Simulation summary

formula & system & theory & remark & common logarithm of the net per-site reaction rate in s⁻¹ at 150 °C, competition from other reactions ignored & common logarithm of the net per-site reaction rate in s⁻¹ at 250 °C, competition from other reactions ignored & common logarithm of the net per-site reaction rate in s⁻¹ at 350 °C, competition from other reactions ignored \\
\hline
amorphous HfO2 with 6.7 OH per nm² & reaction HfCl4 → HfCl3* + Cl* at a full inhibitor layer of 1,2-ethanedithiol (bound by ethanedithiol + OH* → C2H5S2* + H2O; 3.3 per nm²), 1.19 nm² cell, gas at 10 Pa & transition-state theory on HSE06-D3(BJ)//r2SCAN+rVV10 & not checked against measurements; one patch of a glass that a learned potential made; the product can fall back, so it assumes a further step that takes 1 s; with estimated vibrations & -7.1 & -7.5 & -8.5 \\